Simulation summary

According to HSE, Mo₅V₃ (P4/mmm, tetragonal) has a cell volume per atom of 14.4 A^3/atom.

At the r²SCAN level, GeTiZn₂ (C2/m, monoclinic) shows a cell volume per atom of 14.7 A^3/atom.

According to PET-OMat-S (machine-learned potential), InMgScZn (Pmmm, orthorhombic) has a cell volume per atom of 20.4 A^3/atom.

At the vdW-DF2 level, AlO₆Pb₂Ta (Fm3̄m, cubic) shows a cell volume per atom of 13.0 A^3/atom.

According to GGA-PBEsol, Bi₂KMg₄Sb (P4/mmm, tetragonal) has a cell volume per atom of 30.7 A^3/atom.

According to GGA-PBEsol, AlN₂Sc (P3m1, trigonal) (pressure: 5 GPa) has a cell volume per atom of 11.9 A^3/atom.

At the mBEEF level, InPdPtSc (F4̄3m, cubic) (-3.6% (111) biaxial strain) shows a cell volume per atom of 16.6 A^3/atom.

At the PET-OMat-S (machine-learned potential) level, CuHfTa₂ (P4/mmm, tetragonal) shows a cell volume per atom of 17.7 A^3/atom.